{"compound": "gas-phase reaction Zr(OMe)4 → Zr(OMe)3 + OMe", "method": "a collision-limit estimate on PBE0-D3(BJ)", "remark": "not checked against measurements", "log10 of the upper-bound first-order rate constant (s⁻¹) in the high-pressure limit at 200 °C": -29.4, "log10 of the upper-bound first-order rate constant (s⁻¹) in the high-pressure limit at 300 °C": -20.7, "log10 of the upper-bound first-order rate constant (s⁻¹) in the high-pressure limit at 400 °C": -14.6}